amorphous In-Ga-Zn-O (In:Ga:Zn = 3:1:1), H atom (neighbours In at 1.70 Å (which has 3 O); nearest O at 2.33 and 2.49 Å; H at 2.29 Å) at an O vacancy holding two H (charge 0; as two H on metals; the missing O was bonded to 3 In and 1 Ga; nearest metals Ga at 1.8 Å, In at 2.3 Å, In at 2.7 Å, In at 2.7 Å and In at 3.4 Å) by HSE06 on r2SCAN geometries (remark: such values missed their lab check, which had only other elements; a learned potential made the glass) → ²H quadrupolar coupling constant (C_Q) 0.074 MHz, EFG asymmetry parameter η 0.10